Simulation summary

reaction Ru(acac)3* → Ru(CH3C(O)CHC(CH2)O)(acac)2* + H* on Ru(10-15) precovered with 4.1 CH3 per nm², 1.69 nm² cell, acac: acetylacetonate by harmonic transition-state theory on RPBE//rev-vdW-DF2 (remark: any barrier to entering the layer is left out; may be too fast, as any rise to the separated fragments isn't counted) -> log₁₀ of the reaction probability per gas-surface collision at 300 °C, without blocking by the layer -36.9
reaction Ir(MeCp)(chd)* → Ir(cyclo[CH2CHCHCHCHCH])(MeCp)* + H* on Ir(211) precovered with 1.6 (MeCp) per nm², 1.82 nm² cell, chd: 1,3-cyclohexadiene by harmonic transition-state theory on rev-vdW-DF2 (remark: this method missed its lab check on clean surfaces' barriers; may be too fast, as any rise to the separated fragments isn't counted) -> log₁₀ of the reaction probability per gas-surface collision at 300 °C, without blocking by the layer 0.0
CH3CH2I* → C2H5* + I* on Mo(110) precovered with 1.7 C6H6/nm², simulation cell of 1.75 nm² in the surface plane by harmonic transition-state theory on optB88-vdW//rev-vdW-DF2 (remark: the same calculation in rev-vdW-DF2 missed its lab check on clean surfaces' barriers; any barrier to entering the layer is left out; further bonds break past the saddle) -> log₁₀ of the reaction probability per gas-surface collision at 300 °C, without blocking by the layer 0.0
reaction Rh(C2H4)2(Cp)* → Rh(cyclo[CCHCHCHCH])(C2H4)2* + H* on Rh(111) precovered with 7.6 CO per nm², simulation cell of 1.57 nm² in the surface plane by harmonic transition-state theory on RPBE//rev-vdW-DF2 (remark: any barrier to entering the layer is left out; may be too fast, as any rise to the separated fragments isn't counted) -> log₁₀ of the reaction probability per gas-surface collision at 300 °C, without blocking by the layer -15.0
H loss from Si2H6* to give SiH3SiH2* and H* on the Si-terminated (10-12) facet of NbSi2 already carrying 5.2 I adatoms per nm², simulation cell of 1.53 nm² in the surface plane by harmonic transition-state theory on RPBE//rev-vdW-DF2 (remark: the layer rearranges into a higher form than its reference, and a lower one may exist; any barrier to entering the layer is left out; no saddle, as the path falls straight to the products) -> log₁₀ of the reaction probability per gas-surface collision at 300 °C, without blocking by the layer -8.7
reaction ScCp3* → ScCp2* + (Cp)* on Al/Sc-terminated Al3Sc(111) precovered with 2.5 CH3CH(CH2)CH3 per nm², simulation cell of 2.03 nm² in the surface plane by harmonic transition-state theory on rev-vdW-DF2 (remark: this method missed its lab check on clean surfaces' barriers; the barrier may be too high, as the path starts above the reactants' lowest state; any barrier to entering the layer is left out; only an estimate, as no saddle converged; may be too fast, as any rise to the separated fragments isn't counted) -> log₁₀ of the reaction probability per gas-surface collision at 300 °C, without blocking by the layer 0.0